According to HSE06 on r2SCAN geometries, a Ga atom (bonded to 4 O; 3.11 Å from the defect) at an O vacancy (charge 0; the missing O was bonded to 1 In and 2 Zn; nearest metals In at 1.7 Å, Zn at 1.7 Å, Zn at 2.9 Å, Ga at 3.1 Å and Ga at 3.3 Å) in a-InGaZnO4 (low density, 5.24 g/cc) (remark: such values missed their lab check; a learned potential made the glass) has a quadrupole interaction constant C_Q of the ⁷¹Ga nucleus of -12.6 MHz.